o-Ni4B3
functional: r2SCAN meta-GGA
net moment: 0.00 μB per atom

Al2MgSiAs4 [I-42m, no. 121]
functional: HSE06 hybrid DFT
theoretical band gap: 2.00 eV

Sc10TaNb9O40 [P2]
functional: r2SCAN meta-GGA
volume: 11.6 Å³ per atom

Ac2InN3 (actinium indium nitride) [Pnma, no. 62]
functional: r2SCAN meta-GGA
net moment: 0.00 μB per atom

RbHgZnF6 (rubidium mercury zinc fluoride) [P4_2/mmc, no. 131]
functional: r2SCAN meta-GGA
energy of formation: -2.10 eV per atom

Ba2HfS4 (barium hafnium sulfide) [I4/mmm, no. 139]
functional: r²SCAN+rVV10
volume: 27.2 Å³ per atom

Bi2SeS2 [Pnma]
functional: r2SCAN meta-GGA
shear modulus: 12 GPa
Young's modulus: 32 GPa

chalcopyrite MgSiAs2 [I-42d, no. 122]
functional: r²SCAN, at 300 K with vibrations
volume at 300 K with vibrations by r2SCAN: 23.55 Å³ per atom

Cs4CdIn2Si20 (cesium cadmium indium silicide) [P4_2/mmc, no. 131], temperature: 300
functional: r2SCAN meta-GGA
lattice thermal conductivity in its best direction at 300 K by the Boltzmann equation in r2SCAN: 5.32 W/(m K)
mean lattice thermal conductivity with one isotope of each element at 300 K by the Boltzmann equation in r2SCAN: 5.28 W/(m K)
share of the heat-carrying phonons' scattering that is by four-phonon collisions at 300 K by the Boltzmann equation in r2SCAN: 4.4 %
free path beyond which half of the heat is carried at 300 K by the Boltzmann equation in r2SCAN: 233.1 nm
lattice thermal conductivity along a at 300 K by the Boltzmann equation in r2SCAN: 5.14 W/(m K)
lattice thermal conductivity along b at 300 K by the Boltzmann equation in r2SCAN: 5.14 W/(m K)

Al4Be24RuCo4FeSi2 [P3m1, no. 156]
functional: Meep, on r²SCAN with the gap of HSE06
wire-grid extinction ratio at 365 nm: 61.7 dB
wire-grid transmittance at 365 nm: 57 %

BONH2(012) surface [P2_1/m, no. 11]
functional: r²SCAN+rVV10
ionization potential: 5.75 eV

Cu3SeS2 [Cmc2_1, no. 36]
functional: r2SCAN meta-GGA
root-mean-square Fermi velocity: 4.36 10⁵ m/s
plasma frequency along a: 4.45 eV
plasma frequency along b: 4.36 eV
plasma frequency along c: 4.77 eV

KYHf3CN4 [R3m], (11-20) surface
functional: r2SCAN meta-GGA
ionization potential: 2.82 eV

GeTe [Pnma]
functional: HSE06 hybrid DFT
theoretical least direct gap: 0.82 eV

SiB4Se4 [I-4]
functional: HSEsol
theoretical band gap: 1.92 eV

V2W2O11 (vanadium tungsten oxide) [P2_1/c, no. 14]
functional: r²SCAN+U
shear modulus: 46 GPa
Young's modulus: 106 GPa